HSE06 run on rhombohedral In2Ga2Al3As7 (R3m, #160) finished: theoretical electronic band gap = 1.01 eV
HSE06 run on rhombohedral MgCoSn2O6 (R3, #146) finished: theoretical electronic band gap = 2.94 eV
HSE12s run on tetragonal BeCu2GeS4 (I-4, #82), -1.5% biaxial strain parallel to (001) finished: theoretical electronic band gap = 2.65 eV
HSE06 run on triclinic Mg4TiSnO8 (P-1, #2), -1.5% equibiaxial strain in (001), other strain components zero finished: theoretical electronic band gap = 4.41 eV
MS2 run on hexagonal NaInBiH (P63mc, #186) finished: theoretical electronic band gap = 0.18 eV
r²SCAN run on tetragonal SrAuAl2Ge (I4mm, #107), lattice fixed to that of SrAuIn2Ge finished: theoretical electronic band gap = 0.00 eV
rev-vdW-DF2 run on rhombohedral LaAlO3 (R-3c, #167), +2% equibiaxial strain in (10-10), other strain components zero finished: theoretical electronic band gap = 3.95 eV [lab value: unstrained LaAlO3 (perovskite, R-3c): band gap = 5.6 eV]
HISS run on cubic MoRu (Pm-3m, #221) finished: theoretical electronic band gap = 0.00 eV [lab value: Mo0.5Ru0.5 (alloy): band gap = 0 eV (a metal, no gap)]
LAK run on tetragonal La2PdZnAs2O2 (P-4m2, #115) finished: theoretical electronic band gap = 0.00 eV
LDA run on monoclinic Cu2InAlSe4 (C2, #5) finished: theoretical electronic band gap = 0.20 eV
HSE06 run on orthorhombic ZnGeP2 (Pmm2, #25) finished: theoretical electronic band gap = 0.98 eV [lab value: ZnGeP2 (chalcopyrite, I-42d): band gap = 2.2 eV (0 K, direct)]
r2SCANh run on monoclinic HfZrMo4O16 (C2, #5), +1% biaxial strain parallel to (001) finished: theoretical electronic band gap = 4.07 eV
r2SCAN+D3(BJ) run on monoclinic CdClI (C2/m, #12) finished: theoretical electronic band gap = 3.04 eV
LDA+SOC run on tetragonal PbSiP2 (I-42d, #122) finished: theoretical electronic band gap = 0.00 eV
HSE06 run on orthorhombic Au2Ag6As (Immm, #71), lattice fixed to that of Au2Ag6Sb finished: theoretical electronic band gap = 0.00 eV
SOGGA run on monoclinic In3PAsSb (Pm, #6) finished: theoretical electronic band gap = 0.00 eV